An O atom (bonded to 2 In and 1 Ga; 3.68 Å from the defect) at interstitial H (charge +1; as a hydroxyl; nearest metals Zn at 2.2 Å, In at 2.6 Å, Ga at 2.7 Å, In at 2.8 Å and Ga at 2.9 Å) in amorphous-phase InGaZnO4 was studied in DFT-r2SCAN (remark: such values missed their lab check; a learned potential made the glass), where its ¹⁷O quadrupolar coupling constant C_Q equals 4.41 MHz and its EFG asymmetry parameter η equals 0.18.